{"formula": "slab model of the tetragonal ZrO₂ (101) surface (P42/nmc, free-standing, 6 cation layers)", "case": "indices based on a 3.6 × 3.6 × 5.2 Å cell, adsorbate-free, 1 Hf on the Zr sublattice per 45 Å² cell, dopants in the second cation plane from the surface", "xc": "LDA on r²SCAN+rVV10 geometries", "remark": "the same calculation in r2SCAN+rVV10 missed its lab check", "segregation energy from the film's middle (negative if favorable) [eV per Hf]": -0.012}
{"formula": "a free-standing (110) film of 6 cation layers cut from rutile (P42/mnm) TiO2", "case": "2×1 cell, bare, doped with 1 Hf for Ti per 38 Å² cell, dopants in the second cation layer", "xc": "one-shot HSE06 on r²SCAN+rVV10 orbitals and geometries", "remark": "the same calculation in r2SCAN+rVV10 missed its lab check", "segregation energy from the film's middle (negative if favorable) [eV per Hf]": -0.042}